Relaxed structures from a DFT study of B on Ga's site next to P on N's site in GaN (P63mc)

They can include metastable forms, forms that only their symmetry keeps from distorting, and reference structures, such as a clean host or a free molecule. Many lattices were held, and may come from another functional. Learned potentials proposed many of the starting structures, and made any amorphous part.

A supercell with the defect (1 B, 77 Ga, 77 N and 1 P atoms, charge +1, net moment 1 μB), relaxed in HSE06:
156
Lattice="11.1438 -2.7574 5.1846 -1.592 -8.2721 10.3692 6.3679 -5.5148 -10.3692" pbc="T T T"
N 7.953 -6.433 -8.408
Ga 6.387 -7.384 -7.742
N 4.793 -4.588 -5.895
N 6.373 -7.368 -5.801
N 9.541 -7.354 -5.828
N 12.715 -7.346 -5.823
Ga 6.365 -9.205 -5.164
Ga 4.779 -6.427 -5.204
Ga 7.955 -6.431 -5.192
Ga 11.115 -6.431 -5.183
N 6.36 -3.681 -3.251
N 6.357 -9.208 -3.198
N 9.555 -9.189 -3.23
N 12.744 -9.191 -3.222
N 15.93 -9.238 -3.172
N 4.775 -6.43 -3.242
N 7.956 -6.438 -3.239
N 11.143 -6.437 -3.23
N 3.188 -3.668 -3.241
Ga 15.933 -7.35 -2.686
Ga 4.795 -10.175 -2.555
Ga 7.97 -10.106 -2.59
Ga 11.144 -10.11 -2.591
Ga 14.313 -10.128 -2.557
Ga 6.361 -7.356 -2.601
Ga 9.548 -7.351 -2.594
Ga 12.72 -7.362 -2.561
Ga 4.771 -4.595 -2.595
Ga 7.948 -4.601 -2.609
N 7.941 -4.609 -0.658
N 7.982 -10.097 -0.636
N 11.148 -10.11 -0.637
N 14.326 -10.124 -0.612
N 3.224 -7.422 -0.632
N 6.357 -7.376 -0.642
N 12.737 -7.363 -0.618
N 9.554 -7.346 -0.64
N 4.767 -4.593 -0.639
N 11.157 -4.599 -0.646
N 3.145 -1.792 -0.632
N 6.194 -12.686 -0.519
N 4.85 -10.356 -0.518
Ga 9.547 -3.704 -0.053
Ga 14.335 -11.965 0.02
Ga 7.975 -11.91 0.02
Ga 11.138 -11.946 -0.002
Ga 3.207 -9.265 0.024
Ga 6.409 -9.195 0.018
Ga 9.573 -9.177 0.004
Ga 12.74 -9.2 0.017
Ga 4.775 -6.437 0.003
Ga 7.957 -6.441 -0.004
Ga 11.149 -6.433 0.005
Ga 14.339 -6.433 -0.018
Ga 3.177 -3.659 -0.001
Ga 6.362 -3.678 -0.005
Ga 1.541 -0.873 0.021
B 5.105 -11.761 0.137
N 4.862 -11.901 1.691
N 1.605 -6.442 1.948
N 9.552 -3.711 1.895
N 9.551 -14.706 1.953
N 14.356 -11.984 1.994
N 7.976 -11.939 1.957
N 11.148 -11.948 1.951
N 3.184 -9.2 1.965
N 6.385 -9.183 1.956
N 9.561 -9.188 1.955
N 12.75 -9.208 1.967
N 4.779 -6.432 1.956
N 7.963 -6.436 1.95
N 11.153 -6.439 1.957
N 3.184 -3.675 1.955
N 6.372 -3.675 1.953
Ga 6.382 -12.866 2.554
Ga 9.563 -12.871 2.594
Ga 12.734 -12.875 2.591
Ga 4.787 -10.103 2.555
Ga 7.975 -10.102 2.602
Ga 11.15 -10.11 2.595
Ga 14.345 -10.131 2.596
Ga 3.19 -7.353 2.597
Ga 9.558 -7.35 2.593
Ga 12.749 -7.362 2.585
Ga 6.37 -7.342 2.593
Ga 1.601 -4.609 2.6
Ga 4.778 -4.592 2.593
Ga 7.964 -4.595 2.581
Ga 11.14 -4.603 2.594
Ga 3.185 -1.839 2.589
Ga 6.371 -1.837 2.583
N 6.354 -12.863 4.506
N 9.547 -12.865 4.546
N 12.703 -12.81 4.546
N 4.773 -10.126 4.507
N 7.96 -10.109 4.547
N 11.142 -10.089 4.545
N 6.358 -7.362 4.543
N 9.554 -7.354 4.547
N 12.77 -7.391 4.539
N 11.181 -4.668 4.548
N 4.784 -4.589 4.548
N 7.954 -4.619 4.542
P 14.506 -15.531 4.586
N 1.583 -10.097 4.573
N 3.185 -7.351 4.552
N 1.592 -4.603 4.56
Ga 4.771 -11.952 5.169
Ga 7.949 -11.949 5.171
Ga 11.118 -11.907 5.186
Ga 3.187 -9.191 5.18
Ga 6.359 -9.2 5.172
Ga 9.551 -9.186 5.186
Ga 12.768 -9.227 5.179
Ga 7.949 -6.462 5.183
Ga 11.183 -6.494 5.186
Ga 1.589 -6.441 5.199
Ga 4.774 -6.429 5.185
Ga 3.185 -3.677 5.185
Ga 6.376 -3.673 5.194
Ga 12.581 -14.583 5.273
Ga 9.584 -3.885 5.272
N 7.952 -11.958 7.127
N 11.14 -11.944 7.135
N 3.179 -9.19 7.133
N 6.356 -9.195 7.127
N 9.55 -9.192 7.139
N 4.769 -6.432 7.14
N 7.956 -6.437 7.133
N 11.158 -6.449 7.139
N 12.707 -14.679 7.197
N 1.575 -6.438 7.168
Ga 9.553 -12.869 7.769
Ga 12.723 -12.841 7.816
Ga 1.583 -10.099 7.777
Ga 4.763 -10.117 7.761
Ga 7.952 -10.115 7.756
Ga 11.151 -10.109 7.764
Ga 3.178 -7.355 7.774
Ga 6.362 -7.354 7.767
Ga -0.043 -7.31 7.813
Ga 9.552 -7.348 7.764
N 4.751 -10.115 9.712
N 7.952 -10.116 9.715
N 11.158 -10.115 9.711
N 3.156 -7.35 9.731
N 6.362 -7.343 9.722
N 9.553 -7.339 9.711
Ga 6.341 -9.185 10.317
Ga 9.572 -9.181 10.29
Ga 11.135 -11.932 10.392
Ga 3.17 -9.189 10.369
N 9.583 -9.176 12.219
N 6.342 -9.181 12.266
N 11.129 -11.913 12.366
Ga 7.977 -10.106 12.705
